Task: estimate the rVV10 result for a free-standing 2D crystal of orthorhombic ordered HfS0.5Se1.5 (Pmn21, No. 31) (2L) (remark: doubtful).
Answer: electron affinity 5.13 eV

Task: estimate the r2SCAN result for As-site Se in orthorhombic ordered In0.25Ga0.75P0.5As0.5 (Amm2, No. 38) (1 of 8 replaced).
Answer: substitution energy 0.51 eV

Task: estimate the LDA result for a neutral missing Zr atom in a sheet of ZrSeTe (36-atom supercell, elemental reference states) (remark: doubtful: it includes the strain energy of another functional's geometry).
Answer: formation energy 4.68 eV

Q: What does HSE06 give for a neutral Nb-on-Ta antisite in TaNbIn (I4mm) (27-atom cell)?
A: The near-Fermi-level density of states (DOS, window half-width ≈ 0.4 eV) is 0.580 states/eV per atom.

Q: What does r2SCAN give for orthorhombic ordered Sr0.5Ca0.5IrIn4 (Pmm2, No. 25)?
A: The computed bandgap is 0.00 eV.

Q: What does SOGGA give for a (110)-cut slab of VBaS3 (around 11 angstroms thick, outermost sulfur swapped out for selenium)?
A: The near-Fermi-level density of states (DOS, window half-width ≈ 0.2 eV) is 0.649 states/eV per atom, the spin polarization around the Fermi energy is 68.31 % and the largest atomic spin magnetic moment is 0.696 μB.

Q: What does r2SCAN give for N substituting for Se in Cd2HgSeTe2 (Cm) (1 in 6)?
A: The computed width of the largest electronic gap close to EF is 0.358 eV and the computed occupied-unoccupied gap is 0.000 eV.

Q: What does TASK give for a (010)-oriented orthorhombic Ga2InAsSb2 surface (Imm2, No. 44) (12.9 Å thick film)?
A: The ionization energy is 4.83 eV.

Task: estimate the MACE-MPA-0+D3(BJ) (machine-learned potential) result for S-site As (site 2 of 2) in orthorhombic ordered Cd0.5Hg0.5S (Pmc21, No. 26) (1 of 16 replaced).
Answer: substitution energy 1.42 eV

Task: estimate the LDA result for a free-standing 2D crystal of 1T-TiS2 (1L).
Answer: near-Fermi-level density of states (DOS, window half-width ≈ 0.2 eV) 0.208 states/eV per atom

Q: What does PBEsol give for the (010) surface of Na2HgF4 (C2/m) (6.8 Å film)?
A: The electron affinity is 4.05 eV.

Q: What does HSE06 give for a neutral Ti vacancy in Li2BaTiO4 (I-42m) (32-atom cell, from the pure elements) (remark: doubtful: it includes the strain energy of another functional's geometry)?
A: The formation energy is 15.38 eV.

Task: estimate the PBEsol result for the (100) surface of Pb4SnTe5 (Immm) (4.5 Å film).
Answer: ionization energy 4.53 eV

Task: estimate the PET-OMat-S (machine-learned potential) result for cubic NiRh3 (Pm-3m, No. 221).
Answer: bulk elastic modulus 231 GPa

Q: What does r2SCAN give for a neutral Sc vacancy in ScAsSe (I4/mmm) (30-atom cell, from the pure elements) (remark: doubtful)?
A: The formation energy is 5.61 eV.

Q: What does r²SCAN+rVV10 give for the (110) surface of Ti3Ni2 (P4/mmm) (8.4 Å film)?
A: The surface energy per unit area is 1.95 J/m².

Task: estimate the PET-OMat-S (machine-learned potential) result for Ir2RhPt12 (I4/m).
Answer: formation enthalpy 0.02 eV atom⁻¹

Q: What does PBEsol+DMFT give for Co7Ge4 (P-6m2)?
A: The highest long-lived on-site d-electron moment in the paramagnetic (PM) phase is 0.544 μB and the largest instantaneous d-shell moment m_inst is 1.505 μB.

Q: What does HSE06 give for Ga substituting for In in CuAu-ordered CuInS2 (P-4m2) (1 in 8)?
A: The substitution energy is -0.30 eV.

Q: What does r2SCAN give for a neutral missing As atom in tetragonal Pd5ZrAs (P4/mmm, No. 123) (28-atom supercell, elemental reference states)?
A: The formation energy is 1.27 eV.

Task: estimate the PET-MAD-S 1.6 (machine-learned potential) result for monoclinic Ba2CN2Br2 (C2/m, No. 12).
Answer: isotropic shear modulus μ (Hill approximation) 11.87 GPa, Hill-averaged Young's modulus 31.99 GPa, ν (Hill average) 0.347, polycrystalline P-wave velocity 3.471 km/s, polycrystalline shear wave velocity 1.681 km/s and θD from the mean sound velocity 188.0 K

Q: What does r2SCAN give for a (010)-oriented monoclinic CrLaOSe2 surface (C2/m, No. 12) (7.7 Å thick film)?
A: The largest atomic spin magnetic moment is 3.421 μB.

Q: What does HISS+SOC give for a (001)-oriented monoclinic Sc5Y2N7 surface (C2/m, No. 12) (14.3 Å thick film) (remark: doubtful: it includes the strain energy of another functional's geometry)?
A: The surface energy per unit area is 1.97 J/m².

Q: What does PBEsol+DMFT give for a (001)-cut slab of Ni2PtCo2 (thickness ≈ 8 Å, indexed as {110} in the underlying tetragonal cell, Fe substituted for the outermost Co)?
A: The highest long-lived on-site d-electron moment in the paramagnetic (PM) phase is 2.892 μB and the largest instantaneous d-shell moment m_inst is 3.001 μB.

Q: What does PBEsol give for a (110)-oriented tetragonal CuPd2Sc3 surface (P4/mmm, No. 123) (9.2 Å thick film) (remark: doubtful)?
A: The near-Fermi-level density of states (DOS, window half-width ≈ 0.2 eV) is 0.714 states/eV per atom.

Task: estimate the r2SCAN result for a (010)-oriented orthorhombic PdY2Ge surface (Amm2, No. 38) (3.9 Å thick film).
Answer: average nearest-neighbour interatomic distance 2.695 Å, slab thickness between the outermost nuclei 2.585 Å and minimum interatomic distance 2.609 Å

Q: What does LDA give for S-site Sb (site 2 of 2) in rhombohedral InSc3S6 (R3, No. 146) (1 of 24 replaced) (remark: doubtful: it includes the strain energy of another functional's geometry)?
A: The substitution energy is 3.36 eV.

Q: What does HSE06 give for LaYMg5Cd (P4/mmm)?
A: The volume per atom is 24.8 Å³/atom.

Q: What does PBEsol+DMFT give for Ni-site Al in tetragonal NiRhP (P4/nmm, No. 129) (1 of 8 replaced)?
A: The highest long-lived on-site d-electron moment in the paramagnetic (PM) phase is 0.050 μB and the largest instantaneous d-shell moment m_inst is 1.205 μB.

Q: What does HSE12 give for Pb substituting for Al in InAlTe3 (R3m) (1 in 7) (remark: doubtful: the result may have an error that comes from the set-up or the analysis)?
A: The near-Fermi-level density of states (DOS, window half-width ≈ 0.4 eV) is 0.263 states/eV per atom.

Q: What does PBEsol give for trigonal In2CuNi2 (P-3m1, No. 164)?
A: The bulk elastic modulus is 122 GPa.

Q: What does HSE06 give for monoclinic Y2OS2 (P21/c, No. 14)?
A: The computed width of the largest electronic gap close to EF is 3.612 eV and the computed occupied-unoccupied gap is 3.612 eV.